{"formula": "4H-SiC", "sg": "P63mc", "case": "C–B complex (C_{i}–B_{Si}), polytype 4H, total charge Q = 0, local symmetry Cs", "xc": "PBEsol at r2SCAN's lattice", "bond length B-C (the shortest at the defect) [Å]": 1.467}
{"formula": "diamond cubic Si", "case": "C–B complex (C_{i}–B_{Si}), C3v-symmetric defect, net charge +1", "xc": "PBEsol at r2SCAN's lattice", "remark": "the structure may be metastable in r2SCAN", "bond length B-C (at the defect, 64-site cell, one k-point) [Å]": 1.434}